Zn2VWO6 in P2_1/c | r2SCAN+U | n-type DOS effective mass 2.2 mₑ | effective density of states in the conduction band at 300 K 8.3e+19 per cm³ | separation between the lowest conduction band and the next one of the same spin 0.66 eV | effective mass (holes) 2.1 mₑ | hole density-of-states effective mass 4.1 mₑ | N_v at 300 K 2.1e+20 per cm³